DFT results

FrCs₃At₄ [Im3̄m, cubic]
functional: SCAN+rVV10
hole mass (harmonic mean over directions): 0.798 m_e
energy of mixing from FrAt and CsAt in the Pm-3m structure: 0.778 meV/atom

Ag [Fm-3m], +2% uniaxial strain along [110], other dimensions held
functional: DFT-r2SCAN
electron-phonon coupling constant λ: 0.155
electrons' mean free path at 300 K: 45.22 nm
experiment: unstrained Ag (Fm-3m): electron–phonon coupling constant = 0.1 (empirical, from tunnelling, Tc and specific heat)